transition-state theory on r2SCAN+rVV10 (no better than guessing on published processes) predicts that the initial uptake of methylsilane with no inhibitor on clean Si(100)-p(2×2) with buckled dimers vs. amorphous Al$_{2}$O$_{3}$ with 7.2 OH/nm² (p$_{precursor}$ = 10 Pa) (remark: this method missed its lab check on sticking probabilities; first steps on ideal surfaces, not a film's selectivity; one patch of a glass that a learned potential made; the limits are for a further step that takes 1 s or no time; the slab has a lower form; this approach missed its lab check on selectivity; uptake on Al2O3 may be too high; uptake on bare Si may be too low) has a decadic logarithm of the rate of uptake on adsorbate-free Si normalised to that on Al$_{2}$O$_{3}$ (lower bound, 600 °C) of 3.2 and a log₁₀ of the bare Si to Al$_{2}$O$_{3}$ uptake-rate ratio at 600 °C (upper limit) of 4.2.